HSE06 gives monoclinic MgZn3Hf4N8 (#5) a median optical transition energy E_med of 7.673 eV and a ΔE_mix vs. I-42d ZnHfN2 and I-42d MgHfN2 of 0.008 meV/atom.

HSE06 gives orthorhombic Ca2IrO4 (#65) (remark: doubtful: it includes the strain energy of another functional's geometry) a ΔH_f of -2.05 eV/atom.

SOGGA gives a Pb_In center in monoclinic InAu5Sb2 (#11) (1 in 4) a near-Fermi-level density of states (DOS, window half-width ≈ 0.4 eV) of 0.369 states/eV per atom.

HSE06 gives CaMg2Zn9 (C2/m) a near-Fermi-level density of states (DOS, window half-width ≈ 0.4 eV) of 0.253 states/eV per atom.

optB88-vdW predicts that orthorhombic Zr5Ga2Sb (#69) has a near-Fermi-level density of states (DOS, window half-width ≈ 0.4 eV) of 1.161 states/eV per atom.

r²SCAN predicts that a (110) slab of MgIr8 (about 12 Å thick ({100} on the underlying cubic axes)) has a work function of 5.45 eV.

HISS+SOC predicts that the trigonal Nb2W3Mo4 (10-10) surface (#164) (7.7 Å film) has a calculated band-gap energy of 0.00 eV.

PET-OMAD-S (machine-learned potential) gives Cl substituting for Se (site 2 of 10) in a sheet of Hf3ZrTiSe10 (1 in 20) a substitutional energy of -0.83 eV.

rSCAN predicts that cubic Ta2WMo (#216) has a near-Fermi-level density of states (DOS, window half-width ≈ 0.4 eV) of 0.717 states/eV per atom.

r²SCAN+D3(BJ)-ATM predicts that a v_O^{0} center in orthorhombic scandium oxide fluoride (#70) (48-atom cell) has a calculated maximum gap around the Fermi energy of 3.812 eV and a calculated ε(lowest unoccupied) − ε(highest occupied) of 1.418 eV.

HSEsol gives a F_P center in WC-type molybdenum monophosphide (25% F) a near-Fermi-level density of states (DOS, window half-width ≈ 0.4 eV) of 0.347 states/eV per atom.

r²SCAN gives the (110) surface of Pt8Ge (I4/mmm) (11.7 Å film) a surface energy per unit area of 2.00 J/m^2.